First-principles data

Q: What does PBEsol on r2SCAN+rVV10 geometries give for a free-standing (-111) film of 6 cation layers cut from monoclinic (P21/c) ZrO2 (2×1 cell, bare, doped with 2 Al for Zr and 1 O vacancy per 89 Å² cell, dopants in the second cation layer) (remark: not checked against measurements)?
A: The Al solution energy referenced to α-Al2O3 and m-ZrO2 is 1.315 eV per Al and the doping-induced shift of the dopant-side vacuum level relative to the far-side vacuum level is -0.20 eV.